Simulation summary

compound  space group  method  magnetic moment per atom [μB per atom]
Co2P3O10  C2/c  r2SCAN+U  0.00
Ti2TaIn  P4/mmm  r2SCAN  0.00
Y<sub>2</sub>Co<sub>4</sub>AlGe<sub>3</sub>  P-4m2, No. 115  r2SCAN  0.00
SrGdAuTe<sub>3</sub>  Cmcm, No. 63  r2SCAN+rVV10  0.00
Na<sub>3</sub>U<sub>2</sub>VSe<sub>6</sub>  C2/m, No. 12  r2SCAN  0.67
La<sub>5</sub>Co<sub>2</sub>Te<sub>2</sub>  Cmcm, No. 63  r2SCAN+rVV10  0.00
Ca<sub>2</sub>MgTaO<sub>6</sub>  P2<sub>1</sub>/c, No. 14  r2SCAN  0.10
Rb<sub>3</sub>Mn<sub>2</sub>I<sub>2</sub>Br<sub>5</sub>  I4/mmm, No. 139  r2SCAN+U+rVV10  0.00
gadolinium(III) hydride (GdH<sub>3</sub>)  P-3c1, No. 165  r2SCAN  0.00
AgZn<sub>2</sub>F<sub>6</sub>  C2/m, No. 12  r2SCAN  0.00
Li<sub>2</sub>MnV(PO<sub>4</sub>)<sub>2</sub>(OH)<sub>2</sub>  P-1, No. 2  r2SCAN+U  0.00
MnFe<sub>3</sub>O<sub>5</sub>  Cmcm, No. 63  r2SCAN+U  0.00